Computed values

| compound | symmetry | system | functional | result |
|---|---|---|---|---|
| FrOsF6 | R-3 | (11-20) surface, 8.1 Å thick | HSE06 | largest local spin magnetic moment μ_spin 1.724 μ_B |
| Y2NiGe3 | P6/mmm | Pt substituting for Ni, 1 in 4 | PBEsol | substitution energy E_sub -0.6 eV |